r2SCAN predicts that Li2V2Se3S in P3m1 has a bulk modulus K of 72 GPa. EAM (force field) gives Ti5Pd2 in I4/mmm (remark: doubtful: it relaxed to a cell whose proportions differ from the given one's by over 8%) a bulk modulus K of 125 GPa. vdW-DF3-opt1 predicts that In6AlSb7 in R3 has a bulk modulus K of 43 GPa. PBEsol predicts that RbOsF6 in R-3m has a bulk modulus K of 17 GPa.